DFT results

Task: estimate the r2SCAN ΔSCF on r2SCAN+rVV10 geometries result for a surface Mo atom (bonded to 2 O and 10 Mo, and to Cl of the adsorbate; 1.2 Å below the adsorbate-free surface's top heavy atom; one of 2 alike) beside reacted HfCl4 (split into Cl3Hf (on Mo and O) and Cl (on Mo)) on Mo(110) with half a monolayer of O adsorbed at three-fold hollows in a (2×1) pattern (surface concentration Γ = 0.89 nm⁻²) (remark: its lab check passed, but had no case like this; other products may be lower).
Answer: Mo 3d5/2 core-level binding energy relative to E$_F$ (calibrated against one experimental peak) 228.31 eV, Mo 3d5/2 binding energy shift relative to the substrate peak 0.41 eV, Mo 3d5/2 XPS shift due to initial-state effects, measured from the substrate's own peak 0.46 eV and core-hole screening contribution to the Mo 3d5/2 BE shift relative to the substrate signal -0.05 eV

Task: estimate the r2SCAN ΔSCF on r2SCAN+rVV10 geometries result for a Mo atom (in ClMoO2; bonded to 2 O and Cl, and to O of the surface) of reacted MoO2Cl2 (split into ClMoO2 (on Hf and O) and Cl (on Hf)) on amorphous HfO$_2$ with 6.7 F atoms/nm² (surface concentration Γ = 0.84 nm⁻²) (remark: its lab check passed, but had no case like this; one small patch, and a learned potential made the glass; the surface is metastable, as it has a lower form; its calibration, in a metal, may not carry over; other products may be lower; less sure, as electrons probably drifted into a level that the hole pulls down; functionals disagree widely; less sure for a transition metal in a compound).
Answer: Mo 3d5/2 core-electron binding energy (CEBE) from the adsorbate-free substrate's vacuum level on a scale anchored to one measured line 238.49 eV